First-principles data

1. MoO2Cl2 adsorbed at the bare (100) facet of TiN, adsorbed as the whole molecule, 0.86 per square nanometre: r2SCAN+rVV10 shortest Cl_ads–Ti_surf bond distance 2.46 Å, shortest Mo_ads–N_surf bond distance 2.02 Å, shortest O_ads–Ti_surf bond distance 1.92 Å, largest Mo-Cl bond length change upon adsorption 0.289 Å, largest Mo-O bond length change upon adsorption 0.183 Å